First-principles data

compound	symmetry	case	functional	result
IrAl	Pm-3m	free-standing 3.03 nm thick (111) film, 35 atomic layers, both faces Al-terminated, 300 K, current along [10-1], by projection on atomic spheres	r2SCAN meta-GGA	ballistic conductance projected onto layer 1 from the top (Al), normalised to the total 1.5 %; ballistic conductance projected onto layer 2 from the top (Ir), normalised to the total 10.6 %; ballistic conductance projected onto layer 3 from the top (Al), normalised to the total 0.8 %; ballistic conductance projected onto layer 4 from the top (Ir), normalised to the total 5.8 %; ballistic conductance projected onto layer 5 from the top (Al), normalised to the total 0.2 %; ballistic conductance projected onto layer 6 from the top (Ir), normalised to the total 5.1 %
CoSi2	Fm-3m	free-standing (111) nanofilm (thickness 0.61 nm), atomic layers: 6, termination: Si on Co (both surfaces), as-cut outer layer spacing: 0.77 Å, adsorbate: F (ordered, top surface, 8.2 atoms/nm²), temperature: 300 K, current direction: [10-1], projection: atomic spheres	r2SCAN meta-GGA	ballistic conductance fraction on the F adatoms 1.1 %; ballistic conductance projected onto layer 1 from the top (Si), normalised to the total 4.8 %; ballistic conductance projected onto layer 2 from the top (Co), normalised to the total 36.4 %; ballistic conductance projected onto layer 3 from the top (Si), normalised to the total 5.3 %; ballistic conductance projected onto layer 4 from the top (Si), normalised to the total 5.2 %; ballistic conductance projected onto layer 5 from the top (Co), normalised to the total 39.4 %